DFT results

[r²SCAN+rVV10] rhombohedral perovskite-structured LaAlO3(10−14)–Pb(001) interface (remark: this method failed a lab check: a work of adhesion's change between two substrates): work of separation = 0.48 J/m², work of adhesion (at most twice the metal's surface energy) = 0.48 J/m², contact angle = 88 degrees
[r²SCAN+rVV10] hexagonal Sc5Si3(10-10)/hexagonal Si3N4(10-10) (remark: this method failed a lab check: work of separation): work of separation = 3.85 J/m²